Yb-doped tetragonal (P42/nmc) HfO2 with Yb on 18.8% of cation sites and compensating vacancies on 4.69% of O sites, stress-free, one quasi-random Hf26Yb6O61 cell by PBEsol (remark: the same calculation in r2SCAN+rVV10 missed its lab check; the tetragonal cell is distorted, and is tetragonal only on average; nearer to cubic than to tetragonal) → one third of the trace of the static dielectric tensor at fixed strain 28.6, minimum principal value of the static relative permittivity tensor at fixed strain 25.4, intermediate principal clamped static permittivity ε^S 28.6, greatest principal value of the static relative permittivity tensor at zero strain change 31.7
ZrO2 in the tetragonal P42/nmc phase, clamped to the polar phase's (011) plane at +1% biaxial strain, in its own lowest orientation by LDA (remark: the same calculation in r2SCAN+rVV10 missed its lab check; functionals disagree widely) → one third of the trace of the static dielectric tensor at fixed strain 57.7, strain-clamped static relative permittivity normal to the film, fourfold axis perpendicular to the film normal 52.9, minimum principal value of the static relative permittivity tensor at fixed strain 19.0, intermediate principal clamped static permittivity ε^S 52.9, greatest principal value of the static relative permittivity tensor at zero strain change 101.3
Ga-doped tetragonal (P42/nmc) Hf0.5Zr0.5O2 with Ga on 6.25% of cation sites and compensating vacancies on 1.56% of O sites, clamped to the polar phase's (111) plane at -2% biaxial strain, in its own lowest orientation, one quasi-random Hf15Zr15Ga2O63 cell by r²SCAN (remark: the same calculation in r2SCAN+rVV10 missed its lab check; the tetragonal cell is distorted, and is tetragonal only on average; the cell is held, and may deform if free) → one third of the trace of the static dielectric tensor at fixed strain 29.4, static permittivity normal to the film at fixed strain, with its fourfold axis at about 55° to the film's normal 24.0, minimum principal value of the static relative permittivity tensor at fixed strain 18.0, intermediate principal clamped static permittivity ε^S 26.3, greatest principal value of the static relative permittivity tensor at zero strain change 44.0
Sc-doped tetragonal (P42/nmc) ZrO2 with Sc on 12.5% of cation sites and compensating vacancies on 3.12% of O sites, stress-free, one quasi-random Zr28Sc4O62 cell by PBEsol (remark: the same calculation in r2SCAN+rVV10 missed its lab check) → one third of the trace of the static dielectric tensor at fixed strain 41.2, minimum principal value of the static relative permittivity tensor at fixed strain 22.7, intermediate principal clamped static permittivity ε^S 46.4, greatest principal value of the static relative permittivity tensor at zero strain change 54.4
layered Ruddlesden-Popper perovskite Sr3Ti2O7, (001) film clamped to the lattice of SrVO3, space group Ccce, the ideal Ruddlesden-Popper cell's axes a ≤ b, single domain at 0 K and fixed strain by LDA (remark: the same calculation in r2SCAN+rVV10 missed its lab check) → mean static relative permittivity 53.6, static dielectric constant εs normal to the film plane 31.6, static dielectric constant ε0 in the a direction 64.6, static permittivity in the b direction 64.6, static dielectric constant along c 31.6
Mn-doped tetragonal (P42/nmc) HfO2 with Mn on 9.38% of cation sites and compensating vacancies on 4.69% of O sites, stress-free, one quasi-random Hf29Mn3O61 cell by HSE06 (remark: the same calculation in r2SCAN+rVV10 missed its lab check; the tetragonal cell is distorted, and is tetragonal only on average) → one third of the trace of the static dielectric tensor at fixed strain 24.0, minimum principal value of the static relative permittivity tensor at fixed strain 22.8, intermediate principal clamped static permittivity ε^S 24.3, greatest principal value of the static relative permittivity tensor at zero strain change 25.0
polar orthorhombic (Pca21) ZrO2 with La on 6.25% of the cation sites and Nb on 6.25% of the cation sites, (001) film at 0% biaxial strain, one quasi-random Zr28La2Nb2O64 cell by r2SCAN+rVV10 (remark: not checked against measurements) → one third of the trace of the static dielectric tensor at fixed strain 27.8, κ along the surface normal of the film (static, fixed strain) 30.5, mean high-frequency relative permittivity 5.12, εaa(0) at fixed strain, a being the long axis 23.1, clamped static relative permittivity along b 30.0, polar-axis (c) static dielectric constant, strain-clamped 30.5
P21/c HfO2 with 6.25% of the cations replaced by Y and 6.25% by Ta, stress-free, one quasi-random Hf28Y2Ta2O64 cell by HSE06 → one third of the trace of the static dielectric tensor at fixed strain 17.6, minimum principal value of the static relative permittivity tensor at fixed strain 14.7, intermediate principal clamped static permittivity ε^S 18.2, greatest principal value of the static relative permittivity tensor at zero strain change 19.9
Sc+Nb co-substituted HfO2 with the tetragonal P42/nmc structure (cation-site fractions: 3.12% Sc, 3.12% Nb), stress-free, one quasi-random Hf30ScNbO64 cell by LDA (remark: the same calculation in r2SCAN+rVV10 missed its lab check; functionals disagree widely) → one third of the trace of the static dielectric tensor at fixed strain 58.0, minimum principal value of the static relative permittivity tensor at fixed strain 18.6, intermediate principal clamped static permittivity ε^S 76.7, greatest principal value of the static relative permittivity tensor at zero strain change 78.7
layered Ruddlesden-Popper perovskite Sr3Ti2O7, (001) film at +2% biaxial strain, space group Cmc21, the ideal Ruddlesden-Popper cell's axes a ≤ b, single domain at 0 K and fixed strain by PBEsol (remark: the same calculation in r2SCAN+rVV10 missed its lab check; functionals give different space groups; the cell is polar, so this may be a frozen ferroelectric's response) → mean static relative permittivity 71.7, static dielectric constant εs normal to the film plane 24.3, static dielectric constant ε0 in the a direction 95.4, static permittivity in the b direction 95.4, static dielectric constant along c 24.3
Ni-doped tetragonal (P42/nmc) HfO2 with Ni on 3.12% of cation sites and compensating vacancies on 1.56% of O sites, stress-free, one quasi-random Hf31NiO63 cell by PBEsol (remark: the same calculation in r2SCAN+rVV10 missed its lab check; the tetragonal cell is distorted, and is tetragonal only on average; the cell is held, and may deform if free; functionals disagree widely) → one third of the trace of the static dielectric tensor at fixed strain 71.6, minimum principal value of the static relative permittivity tensor at fixed strain 20.3, intermediate principal clamped static permittivity ε^S 41.6, greatest principal value of the static relative permittivity tensor at zero strain change 152.8
tetragonal polymorph of HfO2 (P42/nmc) with tin replacing 37.5% of the host cations, stress-free, one quasi-random Hf20Sn12O64 cell by r2SCAN+rVV10 (remark: this method missed its lab check; the tetragonal cell is distorted, and is tetragonal only on average; linear only in small fields) → one third of the trace of the static dielectric tensor at fixed strain 33.9, minimum principal value of the static relative permittivity tensor at fixed strain 16.2, intermediate principal clamped static permittivity ε^S 40.6, greatest principal value of the static relative permittivity tensor at zero strain change 44.8